crystal & space group & system & functional & computed energy gap [eV] & observed \\
\hline
double perovskite Ca$_{2}$InNbO$_{6}$ & - & - & r2SCAN meta-GGA & 4.04 & - \\
vaesite (nickel disulfide) & - & r2SCAN-optimized structure & LC-ωPBE & 7.00 & band gap = 0.27 eV \\
CsNbB$_{2}$O$_{6}$ & Pmn2$_{1}$, no. 31 & r2SCAN-optimized structure & HSE06 hybrid DFT & 4.82 & - \\
chalcopyrite AgFeSe2 & I-42d & - & B3LYP & 1.92 & band gap = 0.23 eV (chalcopyrite) \\